Calculated properties

Calculations on CsGeO6Cl (space group No. 149) (uniaxial ε_[11-20] = +1.6%, ε_⊥ = 0) with DFT (r2SCAN) yield a m_e* of 0.74 m_0.
With MACE-MPA-0 (machine-learned potential), we obtain for GaIn5S8 (space group No. 82) a formation energy from the elements of -0.49 eV atom⁻¹.
Calculations on Be7CdS5Se3 (space group No. 156) with DFT-PBEsol yield a volume per atom of 16.4 Å³/atom.
Calculations on Ga2In5As7 (space group No. 160) with SG4 (remark: without LO-TO splitting) yield a highest-frequency Γ mode without LO–TO splitting of 252 cm-1.
Calculations on Mn2CoAl (space group F-43m) (+0.75% biaxial strain in the (110) plane) with DFT (r2SCAN) yield a volume per atom of 13.0 Å³/atom.
With DD-RSH-CAM, we obtain for InSeS (space group C2/m) a theoretical minimum vertical band gap of 1.505 eV.
Calculations on AlZn4Rh5 (space group No. 123) with optB88-vdW yield an average DOS within approximately ±0.2 eV of the Fermi level of 0.513 states/eV per atom.
With HSE06+D3, we obtain for CI3F3Si (space group No. 12) (at p = 1.5 GPa) a first-shell I bond distance (max.) of 2.399 Å and a ΔV/V_0 of -17.81 %.